Computed values

indium gallium aluminum antimonide In2GaAlSb4 in P-4m2 by PET-OMat-S+D3(BJ) (machine-learned potential) → frequency of the lowest Γ-point optical mode (negative values denote imaginary frequencies) 35.31 cm-1
Ga3PAs2 in P3m1 by SevenNet-0 (machine-learned potential) → frequency of the lowest Γ-point optical mode (negative values denote imaginary frequencies) 58.55 cm-1
Zn2Sc3AlO8 in R-3m by rigid-ion Morse (force field) → mean atomic volume 11.3 Å^3/atom
zirconium niobium nitride ZrNb5N6 in R32, (10-10) in-plane biaxial strain of +1.5% by PBEsol → strain energy per atom 9.629 meV atom⁻¹, average in-plane stress (σ_xx + σ_yy)/2 (tensile > 0) 9.483 GPa
Ge3Si2C in P3m1 by PET-OMat-S (machine-learned potential) → mean atomic volume 18.6 Å^3/atom
Sc3NiB2C2 in C2/m by PBE → largest atomic spin magnetic moment 0.000 μ_B
Hf3Si3N8 in C2 by SevenNet-0 (machine-learned potential) → ΔE_f -1.26 eV/atom
B2 CoGa in Pm-3m by PBEsol → theoretical density 9.188 g/cm^3, average nearest-neighbour interatomic distance 2.472 angstrom, cell parameter a 2.854 angstrom, ⟨d_NN⟩ (Ga site, 8-fold coordination) 2.472 angstrom [experiment: a = 2.882 Å (CsCl type)]
Al2GaBNP3 in Amm2 by PBEsol → ΔE_f -0.47 eV/atom
Sn2Ge2S7Se in P3m1 by rev-vdW-DF2 → mean atomic volume 21.8 Å^3/atom
cadmium aluminum oxide CdAl2O4 in Imma by PBEsol → bulk elastic modulus 190 GPa
CoNi3Si4 in Pm by PBE → mean atomic volume 12.1 Å^3/atom